{"formula": "CrNaSe2", "sg": "R-3m", "case": "(11-20)-oriented surface, film thickness 5.7 Å", "xc": "MACE-MPA-0 (machine-learned potential)", "surface energy σ [J m-2]": 0.6}
{"formula": "B1 cadmium(II) telluride", "case": "(1 1 0)-oriented surface, film thickness 12.9 Å", "xc": "LDA", "remark": "doubtful: it includes the strain energy of another functional's geometry", "surface energy σ [J m-2]": 0.5}
{"formula": "delafossite AgRhO2", "sg": "R-3m", "case": "(11-20) surface, 4.7 Å film", "xc": "MACE-MPA-0 (machine-learned potential)", "surface energy σ [J m-2]": 1.1}
{"formula": "FeSi-type RuGe", "case": "(0 0 1)-oriented surface, film thickness 7.3 Å", "xc": "LDA", "remark": "doubtful: it includes the strain energy of another functional's geometry", "surface energy σ [J m-2]": 2.1}